{"compound": "monoclinic MgTiSiO₅", "space_group": "Cc, #9", "system": "valence-band holes", "method": "HSE06+SOC", "600 K Seebeck coefficient when doped to 1e+18 carriers per cubic centimeter [μV/K]": 834, "600 K Seebeck coefficient when doped to 1e+19 carriers per cubic centimeter [μV/K]": 635, "600 K Seebeck coefficient when doped to 1e+20 carriers per cubic centimeter [μV/K]": 437, "600 K Seebeck coefficient when doped to 1e+21 carriers per cubic centimeter [μV/K]": 239}
{"compound": "CuAlSeS", "space_group": "I212121", "system": "electrons", "method": "r2SCAN+SOC", "peak τ-scaled power factor σS²/τ at 300 K [×10¹⁰ W/(m K² s)]": 3.2, "peak τ-scaled power factor σS²/τ at 600 K [×10¹⁰ W/(m K² s)]": 13, "peak τ-scaled power factor σS²/τ at 900 K [×10¹⁰ W/(m K² s)]": 27}
{"compound": "orthorhombic Sr₂MgSbAs", "space_group": "Cmc2₁, #36", "system": "T/K = 600", "method": "r2SCAN+rVV10", "Λ_median of heat-carrying phonons [nm]": 14, "median heat-carrier speed [km/s]": 1.9, "median phonon lifetime (heat-carrying modes) [ps]": 6.3}
{"compound": "CaPdVO5", "space_group": "P-1", "system": "at 600 K", "method": "DFT-r2SCAN", "frequency at 50% cumulative lattice thermal conductivity for 100 nm grains [cm⁻¹]": 78, "frequency at 90% cumulative lattice thermal conductivity for 100 nm grains [cm⁻¹]": 564}